* V2LaSr2O7 in P21/m, no. 11: r²SCAN formation energy -3.16 eV/atom
* Ta2O3(OH)4·5H2O in C2, no. 5: r²SCAN+rVV10 formation energy -1.55 eV/atom
* low-temperature Ir2LaSi2: GGA-PBEsol formation energy -1.07 eV/atom
* AgMgSiTe3 in P-31m: r²SCAN+rVV10 formation energy -0.39 eV/atom
* Ru4GaAl4Ge in P4mm: r²SCAN formation energy -0.62 eV/atom
* In3Se4S in Cm, no. 8: r²SCAN+rVV10 formation energy -0.55 eV/atom
* Co2EuP2 in I4/mmm, no. 139: r²SCAN formation energy -0.91 eV/atom
* MoZr19Sb12N3Te in P312, no. 149: r²SCAN formation energy -0.93 eV/atom
* Ni11Mg6CuO18 in P-1, no. 2: r²SCAN+U formation energy -1.81 eV/atom
* MgZn2-type Fe2Sc: r²SCAN formation energy -0.15 eV/atom
* La7AcZr6N14 in R-3: r²SCAN formation energy -1.66 eV/atom
* Bi7Rb3O9Te3 in P63, no. 173: r²SCAN formation energy -1.17 eV/atom
* LiLu15Ti7WO40 in P1: r²SCANh formation energy -3.52 eV/atom
* LaCdAsTe in P-3m1: r²SCAN+rVV10 formation energy -1.07 eV/atom
* Cu3Si4O12H2 in C2/c, no. 15: r²SCAN+U+rVV10 formation energy -2.14 eV/atom
* Cd6Mg2Ca in Immm, no. 71: r²SCAN+rVV10 formation energy -0.16 eV/atom
* SnAl3MgN5 in C2221, no. 20: r²SCAN formation energy -1.12 eV/atom
* ordered Zn2Ga0.5Al0.5AsSe2 in C222, no. 21: r²SCAN formation energy -0.71 eV/atom
* BeCr2O4 in Pnma: r²SCAN+U formation energy -2.58 eV/atom
* Ir2Ca5ICl in I4/mcm, no. 140: GGA-PBEsol formation energy -0.85 eV/atom
* RuHf10Sb5 in I422, no. 97: r²SCAN formation energy -0.56 eV/atom
* Al2W3N6 in Cmcm: r²SCAN formation energy -0.87 eV/atom
* HfSrSiO5 in C2/c, no. 15: r²SCAN+rVV10 formation energy -3.51 eV/atom
* V2Si2O8(OH)2·H2O in P21212, no. 18: r²SCAN+U+rVV10 formation energy -2.12 eV/atom